Calculated properties

Formula	Space group	System	Functional	Lowest optical phonon at the zone centre (negative if imaginary) [cm⁻¹]
Al3B2As5	R3m, rhombohedral	(10-10) in-plane biaxial strain of +1.2%	r²SCAN	57.45